ScTiSnC (space group P63mc) by r²SCAN => density of states at the Fermi energy including spin-orbit interaction 0.29 per eV per atom
YMg₂Rh₄Sn (space group R3̄m) by r²SCAN => density of states at the Fermi energy including spin-orbit interaction 0.25 per eV per atom
BiSc₆O₁₂ (space group R3̄) by r²SCAN => per-atom electron population of the occupied O(2p) states 4.9, oxygen 2p band centre (filled states only, Fermi level at zero) -1.81 eV
Pd₆Au₂Sb (space group C2/m) by r²SCAN => volume per atom 16.1 Å^3/atom
RhZn₅ (space group Cmmm) by r²SCAN => intensity reflection coefficient at 450 nm 50 %, intensity reflection coefficient at 550 nm 50 %, intensity reflection coefficient at 633 nm 55 %, intensity reflection coefficient at 650 nm 57 %
C₈H₁₄O₁₂Zn (space group P1̄) by r2SCAN+rVV10 => linear pressure coefficient of Eg -87.1 meV/GPa, calculated dE_g/d ln V 2.08 eV, calculated derivative of the smallest direct gap with respect to ln V 1.98 eV, bulk modulus of elasticity 23.8 GPa
C₁₂H₈CuN₆O₇ (space group C2/c) by r2SCAN+rVV10 => Bader partial charge averaged over Cu sites 1.19 e, Bader partial charge averaged over C sites 0.39 e, Bader partial charge averaged over O sites -0.64 e, Bader partial charge averaged over N sites -0.39 e, Bader partial charge averaged over H sites 0.12 e
MoNi₉In₂ (space group P4/mmm) by r²SCAN => Mo-4d N(EF) per eV per Mo atom 0.75, Ni-3d N(EF) per eV per Ni atom 0.30, In-5s N(EF) per eV per In atom 0.026, In-5p N(EF) per eV per In atom 0.15
BaNiRhAs₂ (space group I4̄m2) by r²SCAN => average interband dielectric loss factor ε″ over the 800–2500 nm band 18
Sc₃InO (space group Cmcm) by r²SCAN => small-sphere absorption in water over the 400–700 nm range 21 μm²/μm³, small-sphere absorption in water over the 700–1350 nm range 5.0 μm²/μm³
MgHfIrPt (space group F4̄3m) by r²SCAN => minimum Hf–Ir interatomic distance 2.78 angstrom, minimum Mg–Ir interatomic distance 2.78 angstrom, minimum Mg–Pt interatomic distance 2.78 angstrom
Y₃Os₄Si₁₂ (space group Cmce) by r²SCAN => plasma frequency 1.74 eV, root mean square (RMS) electron velocity on the Fermi surface 3.21 ×10⁵ m/s, product of resistivity and mean free path 55.5 ×10⁻¹⁶ Ω m², smallest principal plasma frequency 1.67 eV, max. plasma freq. 1.86 eV, ρλ along the most favorable axis 50.0 ×10⁻¹⁶ Ω m²
Mg₈CuIn₂ (space group Immm) by r²SCAN => ρλ figure of merit along the worst transport axis 15.4 ×10⁻¹⁶ Ω m²
Pt₅Zn₄Al (space group P4/mmm) by r²SCAN => electric field gradient Vzz at Al -0.86 ×10²¹ V/m², asymmetry parameter of the electric field gradient at Al 0.00, modulus of the aluminum nuclear quadrupole coupling e²Qq/h 3.04 MHz, highest ν_NQR(Al) 0.913 MHz
BaEuCl2F2 (space group P4mm) by r2SCAN shifted to the HSE06 gap => photon energy at which the direct absorption coefficient reaches 1 μm⁻¹ 4.35 eV, calculated offset of the absorption onset above the band gap 1.18 eV, photon energy at which the direct absorption coefficient reaches 10 μm⁻¹ 4.62 eV, linear absorption coefficient (direct transitions, 589 nm) 0.00 per μm, η_max of an ideal 0.5 μm thick solar cell (direct transitions only) 1.1 %
TaVP (space group Pnma) by r²SCAN => formation energy -0.91 eV per atom
YInAl₂ (space group P4/mmm) by r²SCAN => volume per atom 20.8 Å^3/atom
Gd₃ONSe₂ (space group C2/m) by r²SCAN => G 42.3 GPa, Young's modulus 107 GPa, Poisson coefficient 0.26, density 7.30 g/cm^3, bulk modulus of elasticity 69.4 GPa, AU 1.0
CuRuF₅ (space group Imm2) by r²SCAN => density 4.48 g/cm^3
La₂AlGe (space group Amm2) by r²SCAN => modulus of the germanium nuclear quadrupole coupling e²Qq/h 18.0 MHz, highest ν_NQR(Ge) 2.92 MHz
Sc₆Cu₅Si (space group Cmmm) by r²SCAN => interband part of Im ε(ω) at a photon energy of 3 eV 9.5, interband part of Im ε(ω) at a photon energy of 5 eV 11
Zr₆IrP₂ (space group P6̄2m) by r²SCAN => minimum Zr–Ir interatomic distance 2.65 angstrom, minimum Zr–P interatomic distance 2.79 angstrom
La₂FeCo₃Si₄ (space group P4̄m2) by r²SCAN => G 74.1 GPa, Young's modulus 180 GPa, Poisson coefficient 0.22, density 6.30 g/cm^3, bulk modulus of elasticity 104 GPa, AU 0.64
ZnMnTe2 (space group R3m) by r2SCAN+rVV10 => Bader partial charge averaged over Zn sites 0.61 e, Bader partial charge averaged over Mn sites 0.96 e, Bader partial charge averaged over Te sites -0.78 e